Calculated properties

## O vacancy near the amorphous ZrO₂/amorphous Al₂O₃ interface, distance to interface 2 = 5.6 Å, in a-ZrO₂, Zr coordination number 3
HSE results
remark: one site in one model; shallow levels aren't counted; a nearby site is lower; a lower state of another sort isn't counted; the defect moves or rebonds away from this site; includes a wider rearrangement of the stack; a lower structure may be missing
stable charge state at the VBM of amorphous ZrO₂: 2 e
stable charge state with the Fermi level at the conduction band minimum of a-ZrO₂: 0.00 e